First-principles data

[PET-OMat-S (machine-learned potential)] Hg4SnS4Te (R3m): formation energy = -0.03 eV/atom
[r2SCAN+SOC] AgGa4AlS8 (P-42m): formation energy = -0.85 eV/atom
[PET-OMat-S (machine-learned potential)] NdCuP2 (I-4m2): formation energy = -0.83 eV/atom
[HSE06] SrMoF6 (P312): formation energy = -3.19 eV/atom
[MACE-MPA-0 (machine-learned potential)] Ti2Pt3Ga (P4/mmm): formation energy = -0.81 eV/atom
[PBEsol] KNa2CuO2 (I4mm): formation energy = -1.13 eV/atom
[revTPSS] La4Se3S (Pm-3m): formation energy = -2.11 eV/atom
[rSCAN] NbAl (Cmmm) (remark: doubtful: it includes the strain energy of another functional's geometry): formation energy = -0.36 eV/atom
[MS-PBEl] In3BP3As (Cm) (remark: doubtful: it includes the strain energy of another functional's geometry): formation energy = -0.02 eV/atom
[vdW-DF2] ilmenite CdSnO3 (R-3): formation energy = -1.59 eV/atom
[r2SCAN] MgGa2Se2Te2 (C2): formation energy = -0.76 eV/atom
[TPSS] Al2GaSbAs2 (P1): formation energy = -0.31 eV/atom
[MACE-MPA-0 (machine-learned potential)] PbHgZn2S4 (R3m): formation energy = -0.47 eV/atom
[r2SCAN] SnHgS2 (P-3m1): formation energy = -0.36 eV/atom
[HSE06] AgBO2 (I-42d) (remark: doubtful: it includes the strain energy of another functional's geometry): formation energy = -1.50 eV/atom
[MACE-MPA-0 (machine-learned potential)] In3AlN3Sb (R3m): formation energy = -0.09 eV/atom